Formula, Case, Functional, Remark, +1/0 trap level above the Si0.75Ge0.25 valence band edge [eV]
a Ge dangling bond (backed by two Si and one Ge) near the interface of SiO2 on relaxed Si0.75Ge0.25(001), 0.9 Å into the Si0.75Ge0.25 from interface 1, HISS, one site in one model; one charge is only metastable; the same calculation in HSE06 failed its lab check on Si and SiC, -0.17